trigonal KCsGe2Sb2 [P3m1, no. 156] by DFT (PBEsol) → atomic volume 33.2 Å^3/atom
Ge3S5Te [P3m1] by r²SCAN+rVV10 → atomic volume 20.9 Å^3/atom
trigonal HfSc2Ba3O9 [P-3m1, no. 164], -1% biaxial strain in the (0001) plane by rSCAN → density of electronic states g(E) within roughly 0.4 eV on either side of the Fermi level 0.789 states/eV per atom
C16Co3CrNO14 [P21/m], at 6 GPa by DD-RSH-CAM → computed direct band gap 4.647 eV